DFT results

Compound, Space group, Case, Functional, Computed electronic band gap [eV]
BaAg2ZrTe4, #35, +0.5% uniaxial strain along [010], B3LYP, 2.4
SiPBr, Ima2, +3% uniaxial strain along [001], HSE06@PBE, 1.6
ordered Na0.5Li0.5H, #123, "+2% biaxial strain in the (001) plane, other dimensions held", HSEsol, 4.5
ScBN2, #8, +2.4% biaxial strain in the (100) plane, DFT (r2SCAN), 0.9